First-principles data

DFT (PBE) run on Pt2NiPdGe4 in Pm, #6, SL with (m, n) = (1, 1) finished: avg. distance from Pd to its 10 NNs = 2.725 angstrom, avg. distance from Ni to its 10 NNs = 2.684 angstrom
DFT (PBE) run on Co2Pd2Si3Ge in Pm finished: avg. distance from Pd to its 10 NNs = 2.621 angstrom